Crystal & Space group & Theory & Formation energy from the elements [eV/atom] \\
\hline
Ca$_{2}$Pt$_{2}$In & C2/c & r²SCAN & -0.99 \\
V$_{2}$MnRu & P4/mmm & r²SCAN & -0.27 \\
Rb3CaF6 & P-1 & r²SCAN & -2.98 \\
CuTi(PO$_{4}$)$_{2}$ & P2$_{1}$/m & r²SCAN+U & -2.43 \\
ErCo6Ge6 & P6/mmm & r²SCAN & -0.21 \\
CaPdZn$_{2}$Si & Imm2 & r²SCAN & -0.50 \\
β-BiB3O6 & P21/c & r²SCAN & -2.30 \\
Cs$_{2}$NaRhCl$_{6}$ & Fm$\bar{3}$m & r²SCAN+rVV10 & -1.80 \\
Fe$_{2}$Si$_{2}$O$_{7}$ & P2$_{1}$/c & r²SCAN+U & -2.35 \\
Ca8As5P & I-4 & r²SCAN+rVV10 & -1.33 \\
Ba$_{2}$Mg$_{4}$In$_{3}$Al & P$\bar{4}$m2 & r²SCAN & -0.31 \\
KPuO$_{3}$Cl & P2$_{1}$/m & r²SCAN & -2.53 \\